When Na₂SrTa₂O₇ [I4/mmm] is calculated with r2SCANh, the net magnetization is 0.0 μB per atom.
When Fe₃AlO₆ [R3] is calculated with r²SCAN, the crystal density is 5.01 g/cm3, the signed distance to the hull of all other phases (positive above) is 37 meV per atom and the atomisation energy per atom is 5.52 eV atom⁻¹.
We ran PBEsol+DMFT at 600 K on dolerophanite (Cu₂O(SO₄)) and found that its magnetic-ion share of the DOS at whichever edge of that gap has the smaller share is 57 %.
When KCuHfSe₃ [Cmcm] (gap: HSE06, wavelength: 589, thickness: 500) is calculated with an independent-particle absorption spectrum (r2SCAN+rVV10, shifted to HSE06's gap), the computed absorption onset offset E_onset − E_g is 0.08 eV, the α at λ = 589 nm is 3.83 per μm, the maximum theoretical power conversion efficiency (PCE) of a solar absorber layer 500 nm thick is 29.3 %, the index of refraction at 589 nm is 3.15 and the Δn(589 nm) is 0.759.
We ran GGA-PBE on Cs3AuSe [Pnma] and found that its net magnetization is 0.0 μB per atom.
We ran HSE on Pb₅O₄S [P4/nmm] and found that its computed band gap is 1.8 eV.
We ran r²SCAN on K₂NaVO₄ [C2/m] and found that its formation energy is -2.4 eV atom⁻¹.
We ran r2SCAN+rVV10 on spinel Co2TiO4 [Fd-3m] and found that its formation energy is -2.1 eV atom⁻¹. In the lab, it shows a formation enthalpy of -1447 kJ/mol (298 K).
We ran HSE on Na₂La₂Ti₃O₁₀ [I4/mmm] and found that its computed minimum vertical gap between the valence and conduction bands is 3.82 eV. Measurements on it find a band gap of 3.5 eV (powder).
We ran HSE on La₂CCl₂ [P-3m1] and found that its computed band gap is 1.1 eV.
We ran r²SCAN on Hf₂Ni₂Hg [Cmmm] and found that its mean atomic volume is 17 Å³/atom.
When Cs₃HgBr₅ [Pnma] is calculated with r2SCAN+rVV10, the crystal density is 4.61 g/cm3, the signed distance to the hull of all other phases (positive above) is 6 meV per atom and the atomisation energy per atom is 2.72 eV atom⁻¹.